Relaxed structures from a DFT study of the recoil ejection of I from the surface of Si(100)-(2×1), with one H on each dimer atom, then modified (H replaced by I: 1.7 per nm²)

They can include metastable forms, forms that only their symmetry keeps from distorting, and reference structures, such as a clean host or a free molecule. Many lattices were held, and may come from another functional. Learned potentials proposed many of the starting structures, and made any amorphous part.

A slab (22 H, 2 I and 56 Si atoms), relaxed in r2SCAN with the first 32 atoms held:
80
Lattice="10.8715 0 0 0 10.8715 0 0 0 25.2" pbc="T T F"
H 0.806 0.806 2.006
H 6.239 0.804 2
H 1.912 1.912 2.006
H 7.35 1.914 2
H 3.524 3.524 2.006
H 8.957 3.522 2
H 4.63 4.63 2.006
H 10.068 4.632 2
H 0.804 6.239 2
H 6.242 6.242 2.006
H 7.348 7.348 2.006
H 1.914 7.35 2
H 3.522 8.957 2
H 8.959 8.959 2.006
H 4.632 10.068 2
H 10.066 10.066 2.006
Si 0 0 2.928
Si 5.436 0 2.928
Si 2.718 2.718 2.928
Si 8.154 2.718 2.928
Si 0 5.436 2.928
Si 5.436 5.436 2.928
Si 2.718 8.154 2.928
Si 8.154 8.154 2.928
Si 4.077 1.359 4.287
Si 9.513 1.359 4.287
Si 1.359 4.077 4.287
Si 6.795 4.077 4.287
Si 4.077 6.795 4.287
Si 9.513 6.795 4.287
Si 1.359 9.513 4.287
Si 6.795 9.513 4.287
Si 8.131 0.023 5.644
Si 5.459 2.695 5.64
Si 10.848 2.741 5.644
Si 8.177 5.412 5.643
Si 2.695 5.459 5.644
Si 0.023 8.131 5.64
Si 5.412 8.177 5.644
Si 2.741 10.848 5.642
Si 1.36 1.358 6.916
Si 4.078 4.075 6.916
Si 6.795 6.794 6.915
Si 9.514 9.511 6.916
Si 6.792 1.361 7.082
Si 9.511 4.078 7.086
Si 1.357 6.797 7.082
Si 4.076 9.513 7.086
Si 2.722 2.713 8.232
Si 5.44 5.432 8.231
Si 8.157 8.149 8.232
Si 0.005 10.868 8.231
Si 5.432 0.006 8.484
Si 8.148 2.721 8.484
Si 10.868 5.442 8.484
Si 2.712 8.157 8.484
Si 9.575 1.273 9.711
Si 4 1.437 9.735
Si 1.445 4.013 9.711
Si 6.715 4.153 9.734
Si 4.14 6.709 9.711
Si 9.436 6.873 9.734
Si 6.88 9.449 9.711
Si 1.279 9.589 9.734
Si 0.508 2.209 10.894
Si 5.943 7.645 10.894
Si 2.212 0.504 10.952
Si 4.927 3.226 10.956
Si 3.224 4.929 10.956
Si 7.648 5.94 10.952
Si 10.362 8.662 10.956
Si 8.659 10.365 10.956
H 5.306 2.846 12.347
H 2.832 5.32 12.338
H 10.741 8.282 12.347
H 8.268 10.756 12.338
H 2.556 0.159 12.358
H 7.991 5.595 12.358
I 10.695 2.893 13.178
I 5.259 8.329 13.178
